[r2SCAN+U] Mg₂FeGaAl₂O₈ (Imm2, no. 44), temperature: 300 (remark: without scattering by spins): r2SCAN+U Boltzmann-transport lattice thermal conductivity κ_l along the highest-κ direction at 300 K = 35.82 W m-1 K-1, r2SCAN+U BTE mean phonon thermal conductivity at 300 K neglecting phonon-isotope scattering = 34.44 W m-1 K-1, κ_ph,a (300 K, r2SCAN+U BTE) = 32.88 W m-1 K-1, b-axis κ_L at 300 K from the phonon BTE with r2SCAN+U = 33.01 W m-1 K-1, phonon thermal conductivity in the c direction at 300 K from the BTE with r2SCAN+U force constants = 35.82 W m-1 K-1
[r2SCAN+U] FeAsO₄ (Cmmm, no. 65), temperature: 300 (remark: without scattering by spins): r2SCAN+U Boltzmann-transport lattice thermal conductivity κ_l along the highest-κ direction at 300 K = 32.64 W m-1 K-1, r2SCAN+U BTE mean phonon thermal conductivity at 300 K neglecting phonon-isotope scattering = 24.91 W m-1 K-1, κ_ph,a (300 K, r2SCAN+U BTE) = 13.32 W m-1 K-1, b-axis κ_L at 300 K from the phonon BTE with r2SCAN+U = 28.55 W m-1 K-1, phonon thermal conductivity in the c direction at 300 K from the BTE with r2SCAN+U force constants = 32.64 W m-1 K-1
[r2SCAN+U] Pt3TiO8 (P-1), temperature: 300, grain: 50: r2SCAN+U Boltzmann-transport lattice thermal conductivity κ_l along the highest-κ direction at 300 K = 47.23 W m-1 K-1, r2SCAN+U BTE mean phonon thermal conductivity at 300 K neglecting phonon-isotope scattering = 28.43 W m-1 K-1, r2SCAN+U BTE 4ph share of heat-carrying phonon scattering at T = 300 K = 2.9 %, phonon mean free path at 50% cumulative lattice thermal conductivity at 300 K (BTE, r2SCAN+U) = 180.2 nm, κ_ph,a (300 K, r2SCAN+U BTE) = 23.89 W m-1 K-1, b-axis κ_L at 300 K from the phonon BTE with r2SCAN+U = 16.28 W m-1 K-1
[r2SCAN+U+rVV10] ZnCo₂O₄ (Fd3̄m, no. 227), temperature: 300: r2SCAN+U Boltzmann-transport lattice thermal conductivity κ_l along the highest-κ direction at 300 K = 63.81 W m-1 K-1, r2SCAN+U BTE mean phonon thermal conductivity at 300 K neglecting phonon-isotope scattering = 66.41 W m-1 K-1, r2SCAN+U BTE 4ph share of heat-carrying phonon scattering at T = 300 K = 4.0 %, phonon mean free path at 50% cumulative lattice thermal conductivity at 300 K (BTE, r2SCAN+U) = 248.0 nm, κ_ph,a (300 K, r2SCAN+U BTE) = 63.81 W m-1 K-1, b-axis κ_L at 300 K from the phonon BTE with r2SCAN+U = 63.81 W m-1 K-1
[r2SCAN+U] CuZnVO₄ (R3, no. 146), temperature: 300: r2SCAN+U Boltzmann-transport lattice thermal conductivity κ_l along the highest-κ direction at 300 K = 1.26 W m-1 K-1, r2SCAN+U BTE mean phonon thermal conductivity at 300 K neglecting phonon-isotope scattering = 1.02 W m-1 K-1, r2SCAN+U BTE 4ph share of heat-carrying phonon scattering at T = 300 K = 21.2 %, phonon mean free path at 50% cumulative lattice thermal conductivity at 300 K (BTE, r2SCAN+U) = 14.0 nm, κ_ph,a (300 K, r2SCAN+U BTE) = 0.90 W m-1 K-1, b-axis κ_L at 300 K from the phonon BTE with r2SCAN+U = 0.90 W m-1 K-1
[r2SCAN+U] MgCoCrO4 (Imma), temperature: 300 (remark: without scattering by spins): r2SCAN+U Boltzmann-transport lattice thermal conductivity κ_l along the highest-κ direction at 300 K = 55.04 W m-1 K-1, r2SCAN+U BTE mean phonon thermal conductivity at 300 K neglecting phonon-isotope scattering = 54.31 W m-1 K-1, κ_ph,a (300 K, r2SCAN+U BTE) = 52.58 W m-1 K-1, b-axis κ_L at 300 K from the phonon BTE with r2SCAN+U = 52.83 W m-1 K-1, phonon thermal conductivity in the c direction at 300 K from the BTE with r2SCAN+U force constants = 55.04 W m-1 K-1
[r2SCAN+U] SrV₄O₉ (P4/n, no. 85), temperature: 300 (remark: without scattering by spins): r2SCAN+U Boltzmann-transport lattice thermal conductivity κ_l along the highest-κ direction at 300 K = 9.22 W m-1 K-1, r2SCAN+U BTE mean phonon thermal conductivity at 300 K neglecting phonon-isotope scattering = 7.39 W m-1 K-1, κ_ph,a (300 K, r2SCAN+U BTE) = 9.22 W m-1 K-1, b-axis κ_L at 300 K from the phonon BTE with r2SCAN+U = 9.22 W m-1 K-1, phonon thermal conductivity in the c direction at 300 K from the BTE with r2SCAN+U force constants = 3.61 W m-1 K-1
[r2SCAN+U] Mg₄VO₅ (I4/m, no. 87), temperature: 300, grain: 20 (remark: without scattering by spins): r2SCAN+U Boltzmann-transport lattice thermal conductivity κ_l along the highest-κ direction at 300 K = 34.03 W m-1 K-1, r2SCAN+U BTE mean phonon thermal conductivity at 300 K neglecting phonon-isotope scattering = 35.02 W m-1 K-1, κ_ph,a (300 K, r2SCAN+U BTE) = 32.95 W m-1 K-1, b-axis κ_L at 300 K from the phonon BTE with r2SCAN+U = 32.95 W m-1 K-1, phonon thermal conductivity in the c direction at 300 K from the BTE with r2SCAN+U force constants = 34.03 W m-1 K-1
[r2SCAN+U] AgCuVO₄ (Pnma, no. 62), temperature: 300 (remark: without scattering by spins): r2SCAN+U Boltzmann-transport lattice thermal conductivity κ_l along the highest-κ direction at 300 K = 1.62 W m-1 K-1, r2SCAN+U BTE mean phonon thermal conductivity at 300 K neglecting phonon-isotope scattering = 1.52 W m-1 K-1, κ_ph,a (300 K, r2SCAN+U BTE) = 1.58 W m-1 K-1, b-axis κ_L at 300 K from the phonon BTE with r2SCAN+U = 1.62 W m-1 K-1, phonon thermal conductivity in the c direction at 300 K from the BTE with r2SCAN+U force constants = 1.32 W m-1 K-1
[r2SCAN+U] Ni₂In₂O₇ (Fd3̄m, no. 227), temperature: 300: r2SCAN+U Boltzmann-transport lattice thermal conductivity κ_l along the highest-κ direction at 300 K = 7.56 W m-1 K-1, r2SCAN+U BTE mean phonon thermal conductivity at 300 K neglecting phonon-isotope scattering = 7.58 W m-1 K-1, r2SCAN+U BTE 4ph share of heat-carrying phonon scattering at T = 300 K = 12.3 %, phonon mean free path at 50% cumulative lattice thermal conductivity at 300 K (BTE, r2SCAN+U) = 57.2 nm, κ_ph,a (300 K, r2SCAN+U BTE) = 7.56 W m-1 K-1, b-axis κ_L at 300 K from the phonon BTE with r2SCAN+U = 7.56 W m-1 K-1
[r2SCAN+U] Ag₂Zn₂Fe(PO₄)₃ (C2/c, no. 15), temperature: 300 (remark: without scattering by spins): r2SCAN+U Boltzmann-transport lattice thermal conductivity κ_l along the highest-κ direction at 300 K = 1.47 W m-1 K-1, r2SCAN+U BTE mean phonon thermal conductivity at 300 K neglecting phonon-isotope scattering = 1.23 W m-1 K-1, κ_ph,a (300 K, r2SCAN+U BTE) = 1.47 W m-1 K-1, b-axis κ_L at 300 K from the phonon BTE with r2SCAN+U = 0.85 W m-1 K-1, phonon thermal conductivity in the c direction at 300 K from the BTE with r2SCAN+U force constants = 1.37 W m-1 K-1
[r2SCAN+U] CuBeO₂ (P4₂/mmc, no. 131), temperature: 300, grain: 20 (remark: without scattering by spins): r2SCAN+U Boltzmann-transport lattice thermal conductivity κ_l along the highest-κ direction at 300 K = 83.88 W m-1 K-1, r2SCAN+U BTE mean phonon thermal conductivity at 300 K neglecting phonon-isotope scattering = 74.23 W m-1 K-1, κ_ph,a (300 K, r2SCAN+U BTE) = 83.88 W m-1 K-1, b-axis κ_L at 300 K from the phonon BTE with r2SCAN+U = 83.88 W m-1 K-1, phonon thermal conductivity in the c direction at 300 K from the BTE with r2SCAN+U force constants = 44.19 W m-1 K-1